Calculated properties

[r2SCAN+D3(BJ)-ATM] Bi2BaF12 (space group P-1, no. 2), O_F (site 4 of 6), substituted fraction x = 1/24: total spin magnetic moment of the cell = 1 μB, maximum spin magnetic moment on a single atom = 0.934 μB
[r2SCAN+rVV10] W2C (space group P-31m), Mo substituting for W, 1 in 18: mean density of states in a window of roughly ±0.4 eV centred on EF = 0.527 states/eV per atom
[r2SCAN+rVV10] Pt7MnSi2 (space group I4/mmm, no. 139), (100) surface, d_slab = 3.9 Å (remark: not the ground state): calculated band-gap energy = 0.00 eV
[SOGGA] beta-InSe, Ti_In, substituted fraction x = 1/16 (remark: doubtful: it includes the strain energy of another functional's geometry): energy of substitution = 0.41 eV
[r²SCAN] Ni5Pt2Fe3 (space group P4/mmm, no. 123): mean density of states in a window of roughly ±0.4 eV centred on EF = 0.907 states/eV per atom, spin polarisation of the electronic states near the Fermi level = -57.84 %, maximum spin magnetic moment on a single atom = 3.003 μB
[PET-OMat-S (machine-learned potential)] Ga3Ta2Hf3 (space group P-31m, no. 162), Va_Hf[0], 48-atom cell, chemical potentials of the pure elements: E_form = 3.36 eV
[vdW-DF3-opt2] InAlGa4Sc2O12 (space group C2, no. 5): calculated band-gap energy = 2.68 eV
[r²SCAN] Pb5SSe2Te2 (space group Immm, no. 71), (100) surface, d_slab = 8.8 Å: IP = 4.58 eV